Computed values

Q: What does DFT (PBEsol) give for Cl at the Σ5 (310)[001] symmetric tilt grain boundary in fcc Cu (1.24 solute atoms per nm²) (remark: the same calculation in r2SCAN missed its lab check)?
A: The min. E_seg, E(most stable segregation site) − E(most stable site in bulk Cu) is -1.10 eV.